Relaxed structures from a DFT study of Sc on Si's site at the C core of the 90° Shockley partial in SiC (F-43m)

They can include metastable forms and reference structures, such as a clean host or a free molecule. Learned potentials proposed many of the starting structures, and made any amorphous part.

The defect in the dipole's cell (C288ScSi287, charge -1), relaxed in r2SCAN:
576
Lattice="15.0888 -15.1411 0.0158 16.9147 15.1411 -0.0209 0 0 12.3218" pbc="T T T"
Si 15.611 -7.254 0.005
C 15.646 -5.362 0.005
C 20.928 -5.383 0.007
Si 22.701 -4.786 0.024
Si 6.601 -4.692 0.01
Si 17.431 -4.735 0.004
C 22.75 -2.904 0.027
C 27.846 -2.91 0.008
C 6.525 -2.8 0.005
C 17.531 -2.847 0.001
Si 2.877 -2.196 0.01
Si 14.029 -2.197 0.003
C 2.623 -0.309 0.03
C 14.286 -0.313 0.004
Si 0.818 0.322 0.001
Si 6.053 0.362 0.016
C 16.267 2.211 -0.001
Si 18.068 2.841 -0.005
Si 12.821 2.9 0.001
C 18.149 4.732 0.002
C 23.545 4.675 0.032
C 12.866 4.765 0.007
Si 14.629 5.379 0.004
Si 19.949 5.352 0.007
Si 25.361 5.352 0.014
C 9.343 7.243 -0.002
C 14.636 7.256 0.007
C 19.966 7.252 0.003
Si 11.106 7.855 0.021
Si 16.402 7.888 0.001
Si 21.758 7.885 0.007
C 11.083 9.717 0.049
C 16.365 9.773 -0.004
C 21.732 9.79 -0.004
Si 12.828 10.362 0.008
Si 18.129 10.408 -0.008
C 18.034 12.297 -0.017
Si 10.912 0.502 0.138
Si 23.486 2.733 0.077
Si 24.521 -2.317 0.173
C 25.043 -0.49 0.609
Si 8.813 0.506 1.166
C 26.597 -0.457 1.302
C 9.409 -2.728 1.448
C 13.075 -12.938 1.541
Si 14.826 -12.298 1.547
C 14.748 -10.406 1.547
C 20.037 -10.366 1.53
Si 11.128 -9.787 1.55
Si 16.511 -9.773 1.546
C 11.151 -7.861 1.545
C 16.495 -7.885 1.545
C 21.78 -7.881 1.538
Si 18.263 -7.253 1.544
Si 12.936 -7.244 1.546
C 18.29 -5.373 1.544
C 7.549 -5.29 1.546
C 12.972 -5.342 1.547
Si 20.062 -4.759 1.547
Si 9.367 -4.659 1.507
Si 14.773 -4.726 1.546
C 20.134 -2.881 1.542
C 14.876 -2.834 1.548
Si 11.336 -2.15 1.526
Si 16.69 -2.205 1.541
C 22.119 -0.418 1.494
C 16.922 -0.319 1.528
Si 18.745 0.308 1.501
Si 30.181 0.313 1.506
C 3.271 2.229 1.532
C 13.642 2.22 1.542
C 18.937 2.196 1.531
C 8.451 2.32 1.466
Sc 26.2 2.624 1.496
Si 15.419 2.85 1.542
Si 20.77 2.798 1.541
Si 4.989 2.905 1.515
Si 10.2 2.948 1.525
C 15.493 4.737 1.544
C 20.839 4.706 1.545
C 10.221 4.796 1.539
C 26.255 4.828 1.54
Si 6.701 5.403 1.508
Si 11.99 5.383 1.546
Si 17.274 5.367 1.543
C 17.29 7.258 1.542
C 22.667 7.252 1.55
Si 13.749 7.876 1.548
Si 19.072 7.889 1.541
C 13.715 9.751 1.549
C 19.042 9.786 1.536
Si 15.465 10.395 1.536
Si 20.823 10.43 1.535
C 15.376 12.276 1.522
Si 17.113 12.93 1.522
C 16.897 14.82 1.516
Si 23.55 -7.291 1.551
Si 7.546 -7.226 1.559
C 23.545 -5.444 1.56
Si 25.294 -4.829 1.627
C 3.827 -2.813 1.554
Si 21.905 -2.286 1.556
Si 26.965 -2.304 1.554
Si 5.611 -2.143 1.567
C 5.341 -0.256 1.612
C 11.753 -0.298 1.589
Si 3.486 0.344 1.562
Si 13.495 0.329 1.56
Si 22.655 5.321 1.57
C 11.99 7.244 1.558
C 25.265 -2.985 1.719
C 24.104 2.017 1.668
Si 23.846 0.211 1.862
C 9.091 -0.275 2.893
Si 8.6 -2.103 3.021
C 29.299 -0.344 3.012
Si 21.311 0.262 3.028
Si 27.438 0.277 2.998
Si 7.582 2.949 3.014
C 7.584 4.803 3.042
C 15.731 -12.926 3.087
Si 17.474 -12.286 3.091
C 12.063 -10.418 3.086
C 17.403 -10.402 3.086
Si 13.838 -9.783 3.085
Si 19.155 -9.761 3.08
C 8.433 -7.858 3.109
C 13.83 -7.884 3.085
C 19.135 -7.889 3.083
Si 15.61 -7.257 3.085
Si 20.898 -7.275 3.081
Si 10.237 -7.227 3.08
C 15.646 -5.366 3.085
C 20.903 -5.419 3.086
C 10.257 -5.295 3.071
Si 22.669 -4.848 3.094
Si 12.081 -4.702 3.086
Si 17.429 -4.737 3.084
Si 6.653 -4.635 3.094
C 22.669 -3.025 3.092
C 17.527 -2.85 3.082
C 27.85 -2.899 3.1
C 12.162 -2.802 3.097
C 6.646 -2.666 3.091
Si 2.869 -2.198 3.087
Si 14.02 -2.191 3.091
Si 19.315 -2.228 3.08
C 2.63 -0.307 3.086
C 14.288 -0.307 3.113
C 19.521 -0.342 3.062
Si 0.829 0.323 3.068
Si 10.862 0.348 3.091
Si 16.095 0.323 3.088
C 11.014 2.238 3.06
C 16.273 2.211 3.081
C 21.584 2.153 3.128
C 5.829 2.353 3.067
Si 18.073 2.839 3.079
Si 29.057 2.814 3.073
Si 12.787 2.856 3.077
C 12.846 4.736 3.085
C 18.154 4.733 3.081
C 23.54 4.675 3.129
Si 25.36 5.346 3.075
Si 9.345 5.401 3.074
Si 14.618 5.364 3.083
Si 19.955 5.355 3.085
C 14.629 7.245 3.086
C 9.341 7.253 3.083
C 19.976 7.263 3.081
Si 11.109 7.85 3.103
Si 16.397 7.882 3.082
Si 21.773 7.902 3.085
C 11.092 9.702 3.13
C 16.362 9.769 3.077
C 21.763 9.829 3.075
Si 12.828 10.364 3.093
Si 18.126 10.406 3.073
C 18.029 12.294 3.063
Si 14.471 12.916 3.055
Si 6.017 0.502 3.214
C 27.359 2.116 3.202
Si 23.461 2.735 3.195
Si 24.349 -2.346 3.272
C 23.826 -0.524 3.733
Si 8.108 0.512 4.251
C 22.287 -0.508 4.41
C 8.441 2.322 4.549
C 13.084 -12.934 4.632
Si 14.832 -12.299 4.632
C 14.747 -10.407 4.627
C 20.036 -10.363 4.63
Si 11.153 -9.786 4.622
Si 16.51 -9.773 4.626
C 11.142 -7.872 4.621
C 16.494 -7.886 4.626
C 21.781 -7.881 4.622
Si 12.936 -7.25 4.622
Si 18.261 -7.255 4.623
Si 23.549 -7.284 4.639
Si 7.542 -7.223 4.64
C 12.971 -5.351 4.621
C 18.287 -5.377 4.625
C 23.544 -5.432 4.647
C 7.546 -5.291 4.637
Si 20.06 -4.768 4.624
Si 9.363 -4.662 4.623
Si 14.773 -4.731 4.624
C 20.129 -2.896 4.623
C 3.81 -2.832 4.622
C 14.88 -2.841 4.625
C 9.401 -2.731 4.619
Si 21.901 -2.332 4.614
Si 26.957 -2.276 4.633
Si 16.691 -2.206 4.623
Si 5.576 -2.144 4.628
C 26.727 -0.399 4.551
C 16.925 -0.321 4.625
Si 3.423 0.335 4.645
Si 13.43 0.34 4.649
Si 18.725 0.313 4.609
Si 30.167 0.315 4.57
C 3.264 2.229 4.62
C 13.63 2.222 4.622
C 18.918 2.203 4.631
Si 15.415 2.847 4.62
Si 20.739 2.818 4.639
Si 26.361 2.8 4.636
Si 4.985 2.91 4.619
Si 10.195 2.903 4.598
C 15.49 4.735 4.623
C 20.831 4.72 4.634
C 26.282 4.713 4.619
C 10.217 4.768 4.609
Si 22.648 5.336 4.647
Si 6.703 5.401 4.594
Si 11.984 5.372 4.627
Si 17.273 5.364 4.622
C 11.988 7.237 4.639
C 17.289 7.255 4.621
C 22.662 7.26 4.632
Si 13.748 7.869 4.627
Si 19.07 7.885 4.621
C 13.717 9.743 4.627
C 19.038 9.779 4.613
Si 15.464 10.397 4.616
Si 20.817 10.421 4.613
C 15.374 12.284 4.602
Si 17.114 12.932 4.601
C 16.9 14.822 4.584
Si 25.301 -4.827 4.685
C 25.275 -2.981 4.741
Si 11.292 -2.153 4.651
C 5.167 -0.282 4.681
C 11.57 -0.268 4.696
C 24.553 2.137 4.737
Si 24.981 0.257 4.944
C 7.828 -0.282 5.96
Si 8.319 -2.137 6.093
C 19.624 -0.339 6.106
C 29.363 -0.339 6.121
Si 21.506 0.259 6.051
Si 27.563 0.265 6.077
C 21.678 2.157 6.143
C 5.882 2.257 6.142
Si 29.053 2.825 6.148
Si 7.592 2.935 6.101
C 7.583 4.791 6.128
Si 9.347 5.388 6.148
C 18.034 12.297 6.145
Si 14.471 12.909 6.14
C 15.732 -12.926 6.172
Si 17.472 -12.285 6.173
C 12.06 -10.416 6.168
C 17.404 -10.397 6.167
Si 13.841 -9.781 6.167
Si 19.154 -9.742 6.162
C 8.442 -7.879 6.177
C 13.826 -7.883 6.166
C 19.141 -7.869 6.164
Si 15.609 -7.256 6.166
Si 20.909 -7.254 6.162
Si 10.241 -7.243 6.162
C 15.645 -5.364 6.166
C 20.928 -5.382 6.168
C 10.271 -5.327 6.15
Si 22.701 -4.786 6.185
Si 6.6 -4.691 6.173
Si 12.089 -4.717 6.162
Si 17.431 -4.735 6.165
C 22.751 -2.903 6.187
C 27.847 -2.921 6.168
C 6.524 -2.8 6.167
C 12.192 -2.823 6.161
C 17.534 -2.846 6.164
Si 2.877 -2.196 6.171
Si 14.029 -2.198 6.164
Si 19.333 -2.222 6.155
C 2.623 -0.309 6.192
C 14.286 -0.314 6.166
Si 0.819 0.322 6.164
Si 16.083 0.323 6.156
Si 6.054 0.362 6.176
C 16.263 2.211 6.165
C 27.27 2.157 6.177
C 11.069 2.347 6.154
Si 18.063 2.843 6.164
Si 23.544 2.753 6.225
Si 12.82 2.9 6.162
C 18.147 4.734 6.166
C 23.548 4.681 6.19
C 12.866 4.765 6.167
Si 25.355 5.329 6.16
Si 14.628 5.379 6.165
Si 19.947 5.355 6.17
C 9.342 7.241 6.159
C 14.636 7.256 6.167
C 19.964 7.254 6.166
Si 11.106 7.853 6.182
Si 16.401 7.888 6.161
Si 21.756 7.886 6.168
C 11.083 9.714 6.21
C 16.364 9.774 6.157
C 21.731 9.79 6.158
Si 12.829 10.355 6.167
Si 18.129 10.409 6.153
Si 24.522 -2.323 6.332
Si 10.911 0.502 6.3
C 25.053 -0.503 6.766
Si 8.813 0.506 7.327
C 26.59 -0.498 7.472
C 9.409 -2.731 7.609
C 8.451 2.32 7.627
C 13.067 -12.937 7.7
Si 14.827 -12.297 7.707
C 14.747 -10.407 7.707
C 20.039 -10.366 7.69
Si 11.135 -9.809 7.71
Si 16.512 -9.772 7.707
C 11.132 -7.887 7.706
C 16.495 -7.884 7.706
C 21.78 -7.881 7.699
Si 12.93 -7.256 7.708
Si 18.264 -7.251 7.705
Si 23.549 -7.293 7.712
Si 7.546 -7.232 7.719
C 12.966 -5.352 7.708
C 18.293 -5.369 7.705
C 23.544 -5.446 7.721
C 7.549 -5.295 7.708
Si 20.067 -4.753 7.707
Si 9.367 -4.662 7.668
Si 14.77 -4.731 7.707
C 20.147 -2.87 7.703
C 3.827 -2.813 7.715
C 14.875 -2.837 7.71
Si 21.923 -2.272 7.716
Si 26.965 -2.33 7.714
Si 11.335 -2.152 7.688
Si 16.692 -2.205 7.702
Si 5.611 -2.142 7.728
C 22.166 -0.383 7.652
C 16.928 -0.318 7.689
Si 3.489 0.344 7.722
Si 13.494 0.329 7.721
Si 18.754 0.311 7.662
Si 30.177 0.312 7.668
C 3.278 2.229 7.691
C 13.639 2.22 7.704
C 18.951 2.199 7.693
Si 26.276 2.726 7.703
Si 20.792 2.803 7.699
Si 4.994 2.905 7.675
Si 10.2 2.948 7.686
Si 15.414 2.851 7.704
C 15.491 4.738 7.705
C 20.844 4.709 7.707
C 26.245 4.668 7.698
C 10.221 4.796 7.7
Si 22.656 5.325 7.73
Si 6.702 5.403 7.668
Si 11.99 5.382 7.707
Si 17.272 5.37 7.704
C 11.99 7.244 7.719
C 17.289 7.26 7.703
C 22.667 7.252 7.711
Si 13.749 7.874 7.709
Si 19.071 7.891 7.702
C 13.716 9.748 7.71
C 19.041 9.787 7.697
Si 15.464 10.396 7.697
Si 20.822 10.43 7.696
C 15.373 12.28 7.683
Si 17.111 12.931 7.683
C 16.893 14.821 7.676
Si 25.293 -4.837 7.788
C 5.342 -0.255 7.773
C 11.752 -0.299 7.75
C 24.381 2.106 7.822
C 25.262 -2.996 7.878
Si 23.918 0.233 8.031
C 9.09 -0.275 9.053
Si 27.399 0.262 9.116
C 15.743 -12.926 9.237
Si 17.482 -12.285 9.247
C 12.058 -10.425 9.247
C 17.406 -10.401 9.246
Si 13.84 -9.785 9.247
Si 19.156 -9.759 9.241
C 13.827 -7.887 9.246
C 19.137 -7.887 9.243
Si 15.61 -7.257 9.246
Si 20.899 -7.273 9.242
Si 10.238 -7.234 9.245
C 15.646 -5.366 9.245
C 20.905 -5.416 9.247
C 10.256 -5.301 9.231
Si 12.079 -4.705 9.248
Si 17.431 -4.736 9.245
C 17.532 -2.848 9.242
Si 2.87 -2.198 9.248
Si 19.323 -2.223 9.24
Si 8.599 -2.103 9.181
C 2.632 -0.308 9.245
C 19.539 -0.336 9.219
C 29.284 -0.337 9.169
Si 0.833 0.324 9.226
Si 16.095 0.324 9.247
Si 21.336 0.269 9.183
C 11.013 2.238 9.221
C 16.273 2.212 9.239
C 27.251 2.16 9.192
C 5.83 2.353 9.228
Si 18.074 2.841 9.234
Si 29.048 2.813 9.216
Si 7.583 2.949 9.176
Si 12.785 2.856 9.239
C 12.845 4.736 9.246
C 18.154 4.735 9.24
C 7.584 4.803 9.203
Si 9.345 5.401 9.235
Si 14.617 5.365 9.245
Si 19.955 5.358 9.245
C 14.629 7.245 9.248
C 9.341 7.253 9.244
C 19.975 7.265 9.241
Si 16.396 7.883 9.243
Si 21.772 7.903 9.246
C 16.361 9.769 9.237
C 21.762 9.829 9.235
Si 18.126 10.406 9.234
C 18.029 12.294 9.223
Si 14.466 12.918 9.216
C 8.442 -7.882 9.256
Si 22.671 -4.845 9.254
Si 6.652 -4.634 9.252
C 22.674 -3.02 9.252
C 27.85 -2.908 9.261
C 12.162 -2.805 9.257
C 6.646 -2.666 9.251
Si 14.019 -2.192 9.252
C 14.289 -0.308 9.273
Si 10.861 0.347 9.252
C 21.652 2.156 9.262
C 23.547 4.681 9.293
Si 25.358 5.325 9.251
Si 11.109 7.849 9.264
C 11.092 9.699 9.292
Si 12.829 10.358 9.255
Si 24.356 -2.346 9.432
Si 6.018 0.502 9.375
Si 23.539 2.757 9.357
C 23.837 -0.513 9.898
Si 8.107 0.512 10.412
C 22.295 -0.505 10.569
C 26.724 -0.403 10.69
Si 30.172 0.313 10.724
C 8.441 2.322 10.711
C 16.904 14.821 10.739
C 13.102 -12.935 10.754
Si 14.842 -12.298 10.773
C 14.75 -10.406 10.786
C 20.036 -10.363 10.791
Si 11.157 -9.786 10.793
Si 16.512 -9.772 10.786
C 11.143 -7.872 10.783
C 16.495 -7.885 10.786
C 21.781 -7.88 10.782
Si 12.937 -7.25 10.786
Si 18.262 -7.254 10.783
Si 23.549 -7.283 10.799
Si 7.542 -7.223 10.794
C 12.972 -5.351 10.782
C 18.288 -5.375 10.785
C 23.544 -5.431 10.807
C 7.546 -5.291 10.788
Si 20.061 -4.767 10.785
Si 25.3 -4.826 10.847
Si 9.363 -4.661 10.782
Si 14.774 -4.731 10.785
C 20.132 -2.894 10.784
C 3.81 -2.832 10.783
C 14.881 -2.841 10.785
C 9.401 -2.731 10.779
Si 21.904 -2.33 10.775
Si 26.955 -2.276 10.788
Si 11.292 -2.153 10.812
Si 16.693 -2.205 10.782
Si 5.576 -2.144 10.788
C 5.167 -0.282 10.841
C 16.927 -0.32 10.782
Si 3.424 0.335 10.805
Si 13.43 0.34 10.809
Si 18.729 0.314 10.763
C 3.265 2.229 10.78
C 13.63 2.222 10.782
C 18.926 2.203 10.774
Si 15.416 2.847 10.779
Si 20.75 2.816 10.777
Si 26.381 2.796 10.775
Si 4.986 2.91 10.78
Si 10.195 2.903 10.76
C 15.49 4.735 10.784
C 20.833 4.719 10.788
C 26.287 4.711 10.782
C 10.217 4.768 10.771
Si 22.649 5.336 10.816
Si 6.703 5.401 10.755
Si 11.984 5.372 10.789
Si 17.273 5.365 10.782
C 11.988 7.237 10.801
C 17.289 7.255 10.782
C 22.663 7.259 10.79
Si 13.748 7.87 10.79
Si 19.071 7.885 10.782
C 13.717 9.743 10.79
C 19.038 9.779 10.774
Si 15.464 10.396 10.776
Si 20.817 10.421 10.774
C 15.375 12.282 10.759
Si 17.115 12.931 10.76
C 25.274 -2.98 10.904
C 11.57 -0.268 10.855
C 24.57 2.14 10.924
Si 24.988 0.257 11.118
C 7.827 -0.282 12.121
C 27.425 2.097 12.138
Si 21.486 0.252 12.214
Si 27.601 0.262 12.195
C 15.727 -12.926 12.327
Si 17.469 -12.285 12.331
C 12.069 -10.412 12.329
C 17.404 -10.397 12.328
Si 13.842 -9.778 12.33
Si 19.153 -9.742 12.323
C 8.435 -7.855 12.324
C 13.831 -7.879 12.327
C 19.141 -7.869 12.324
Si 20.909 -7.254 12.323
Si 10.243 -7.236 12.326
C 10.272 -5.321 12.31
Si 12.09 -4.713 12.323
C 12.193 -2.82 12.322
Si 19.328 -2.225 12.316
Si 8.32 -2.136 12.253
C 29.384 -0.354 12.277
C 19.611 -0.343 12.264
Si 16.084 0.322 12.314
C 21.635 2.151 12.285
C 5.88 2.257 12.305
C 11.07 2.347 12.315
Si 29.089 2.821 12.28
Si 7.591 2.935 12.263
C 7.583 4.791 12.289
Si 9.347 5.389 12.31
Si 14.478 12.905 12.301
